{"compound": "tetragonal BaLaPd2O4", "space_group": "P4/mmm, tetragonal", "system": "(103)-oriented surface", "method": "DFT (r2SCAN)", "surface formation energy [J/m^2]": 0.92}
{"compound": "monoclinic SnGeSe2", "space_group": "Cm, monoclinic", "method": "DFT (r2SCAN)", "modulus of rigidity [GPa]": 19, "Young's modulus E [GPa]": 48}
{"compound": "cubic Y3BiMgSe3", "space_group": "Pm-3m, cubic", "method": "DFT-PBEsol", "ΔH_f [eV per atom]": -1.38}
{"compound": "tetragonal NbW2GeSi5", "space_group": "I4mm, tetragonal", "system": "(110)-oriented surface", "method": "DFT (r2SCAN)", "workfunction [eV]": 4.19}
{"compound": "monoclinic Zn2Sn2Sb3As", "space_group": "C2, monoclinic", "system": "(111)-oriented surface", "method": "r2SCAN+rVV10", "surface formation energy [J/m^2]": 0.64}
{"compound": "trigonal MgZn2O3", "space_group": "P3m1, trigonal", "method": "DFT (r2SCAN)", "calculated density [g cm⁻³]": 4.76, "decomposition energy ΔE_d (compound minus competing phases) [meV atom⁻¹]": 38, "cohesive energy of the solid [eV per atom]": 4.24}
{"compound": "LiNbO3-type FeInO3", "space_group": "R3c", "method": "r2SCAN+U, at 0 K, by one route", "spontaneous polarization P_s [μC/cm2]": 91.1}
{"compound": "cubic Lu3Pd8Sb4", "space_group": "Fm-3m, cubic", "method": "DFT (r2SCAN)", "B_0 [GPa]": 130}
{"compound": "Sn4MoO11", "space_group": "P-1", "method": "DFT (r2SCAN)", "average volume per atom [Å^3/atom]": 12.0}
{"compound": "CrTiO2N", "space_group": "Cc", "method": "hybrid DFT (HSE06)", "calculated E_g^dir [eV]": 3.25}
{"compound": "La2BiV3O12", "space_group": "C2/c", "system": "temperature: 300", "method": "Boltzmann equation in the hybrid HSE06", "directionally averaged HSE06 κ_L at 300 K [W/mK]": 1.5, "lattice contribution to the thermal conductivity at 300 K, minimized over direction (Boltzmann equation, HSE06 hybrid functional) [W/mK]": 1.23, "κ_L,max/κ_L,min at 300 K (HSE06, BTE)": 1.53, "average frequency-normalised phonon broadening at 300 K at the HSE06 level [%]": 3.9}
{"compound": "RuO(OH)", "space_group": "Pmn21", "method": "DFT (r2SCAN)", "calculated density [g cm⁻³]": 6.65, "decomposition energy ΔE_d (compound minus competing phases) [meV atom⁻¹]": 68, "cohesive energy of the solid [eV per atom]": 4.57, "total density of states (TDOS) at E_F [per eV per atom]": 0.27}
{"compound": "tetragonal TaP", "space_group": "I41md, tetragonal", "method": "r2SCAN, harmonic", "ω_max (r2SCAN) [cm-1]": 432, "lowest cell-doubling phonon frequency (r2SCAN, negative if imaginary) [cm-1]": 76, "r2SCAN upper-to-lower edge frequency ratio of the lowest phonon band gap (1 if no gap)": 1.65}
{"compound": "cubic Sn4Bi3", "space_group": "I-43d, cubic", "system": "(110)-oriented surface", "method": "r2SCAN+rVV10", "workfunction [eV]": 4.22}
{"compound": "tetragonal MgAs2", "space_group": "I4122, tetragonal", "system": "temperature: 300", "method": "DFT (r2SCAN)", "lattice contribution to the c-axis thermal conductivity at 300 K from Boltzmann transport theory at the r2SCAN level [W/mK]": 9.40}
{"compound": "tetragonal Fe2NiBe2Ga", "space_group": "P4/mmm, tetragonal", "system": "(103)-oriented surface", "method": "DFT (r2SCAN)", "surface formation energy [J/m^2]": 2.01}
{"compound": "hexagonal NaScB4", "space_group": "P6/mmm, hexagonal", "method": "DFT (r2SCAN)", "B_0 [GPa]": 121}
{"compound": "trigonal CuPd2Ir3O6", "space_group": "P-3m1, trigonal", "system": "(01-12)-oriented surface", "method": "DFT (r2SCAN)", "surface formation energy [J/m^2]": 1.25}
{"compound": "orthorhombic NiPd3O6", "space_group": "Pbam, orthorhombic", "system": "transition: Néel", "method": "HSE06 fit to orders, Monte Carlo", "remark": "from a model that lacks a coupling along its rows", "T_N (HSE06, fit to magnetic configurations) [K]": 11}
{"compound": "rhombohedral CdGa2O4", "space_group": "R3m, rhombohedral", "system": "(01-12)-oriented surface", "method": "DFT-PBEsol", "surface formation energy [J/m^2]": 0.73}
{"compound": "trigonal InGeS", "space_group": "P-3m1, trigonal", "system": "carriers: holes", "method": "full matrix elements in PBEsol, on HSE06's bands", "hole mobility calculated with full matrix elements [cm² V⁻¹ s⁻¹]": 260}
{"compound": "hexagonal BeTa2O4", "space_group": "P63/mmc, hexagonal", "method": "hybrid DFT (HSE06)", "calculated E_g^dir [eV]": 2.79, "calculated SOC-corrected band gap [eV]": 2.55, "calculated density [g cm⁻³]": 9.97, "decomposition energy ΔE_d (compound minus competing phases) [meV atom⁻¹]": 160}
{"compound": "monoclinic Y2O3", "space_group": "C2/m", "measured": "density = 5.41 g/cm³ (monoclinic, theoretical (X-ray) density); Y2O3 (Ia-3): cohesive energy = 7.257 eV per atom (heats of formation)", "method": "DFT (r2SCAN)", "calculated density [g cm⁻³]": 5.45, "decomposition energy ΔE_d (compound minus competing phases) [meV atom⁻¹]": 34, "cohesive energy of the solid [eV per atom]": 7.19}
{"compound": "rhombohedral Na2SnGeI3Br3", "space_group": "R3, rhombohedral", "system": "(01-12)-oriented surface", "method": "r2SCAN+rVV10", "surface formation energy [J/m^2]": 0.21}
{"compound": "tetragonal WFe2B2", "space_group": "P4/mbm, tetragonal", "method": "DFT (r2SCAN)", "largest local moment [Bohr magnetons]": 2.61, "magnetization [T]": 0.00, "absolute spin polarisation at the Fermi level [%]": 0.00, "E(lowest non-FM order) − E(FM) [meV per magnetic atom]": -47.3}
{"compound": "cubic MgCo2O4", "space_group": "Fd-3m, cubic", "system": "temperature: 300, mass of: Co, mass: 27.0", "method": "Boltzmann equation in r2SCAN, with Co's mass set to 27", "average lattice thermal conductivity at 300 K (BTE, r2SCAN) with the atomic mass of one element changed [W/mK]": 60.62, "r2SCAN Boltzmann-transport lattice thermal conductivity κ_l along the best-conducting direction at 300 K after mass substitution on one element [W/mK]": 60.62, "minimum over directions of the lattice thermal conductivity κ_l at 300 K from r2SCAN Boltzmann transport with mass substitution on one element [W/mK]": 60.62, "ratio of maximum to minimum directional lattice thermal conductivity at 300 K from the Boltzmann transport equation with r2SCAN and an altered atomic mass for one element": 1.00, "r2SCAN BTE isotope-pure κ_ph at T = 300 K, averaged over directions, with one element assigned a different mass [W/mK]": 61.74, "r²SCAN BTE mode-averaged phonon linewidth normalized by frequency at 300 K with mass substitution on one element [%]": 0.40}
{"compound": "hexagonal Zr4BeB7", "space_group": "P-6m2, hexagonal", "method": "DFT (r2SCAN)", "B_0 [GPa]": 226}
{"compound": "Ruddlesden-Popper Ca3Ti2O7", "method": "DFT (r2SCAN)", "average volume per atom [Å^3/atom]": 11.9}
{"compound": "LaIrTe", "space_group": "Pnma", "method": "DFT (r2SCAN)", "ΔH_f [eV per atom]": -1.07}
{"compound": "monoclinic Ag2CuAsS4", "space_group": "Pc, monoclinic", "method": "hybrid DFT (HSE06)", "calculated E_g^dir [eV]": 1.53, "calculated SOC-corrected band gap [eV]": 1.52, "calculated density [g cm⁻³]": 4.68, "decomposition energy ΔE_d (compound minus competing phases) [meV atom⁻¹]": 4}
{"compound": "trigonal SrGe8", "space_group": "P-3m1, trigonal", "system": "temperature: 300", "method": "Boltzmann equation in PET-MAD, on a structure that the potential relaxed and DFT didn't", "remark": "without scattering by electrons; metallic, and in good metals electrons carry most of the heat; the lattice part leaves out scattering by electrons, so may be too high", "bb component of the lattice thermal conductivity tensor at 300 K (BTE with MLIP force constants) [W/mK]": 12.25, "c-axis κ_lat at 300 K from Boltzmann transport with a machine-learned force field [W/mK]": 7.38}
{"compound": "orthorhombic BeGa2O4", "space_group": "Pnma, orthorhombic", "method": "r2SCAN, quasi-harmonic to first order", "average linear CTE at 300 K (r2SCAN) [10⁻⁶/K]": 6.7, "r2SCAN average linear TEC in the range 300–1000 K [10⁻⁶/K]": 8.6, "r2SCAN Grüneisen parameter γ at 300 K": 1.39, "isochoric temperature derivative of pressure at 300 K from r2SCAN [MPa/K]": 4.30}